DFT results

At the r2SCAN meta-GGA level, Si: the Si(001) surface with 2 O and 4 H added, and 2 Si removed, structure 54592c shows an energy relative to the starting structure of -0.68 eV.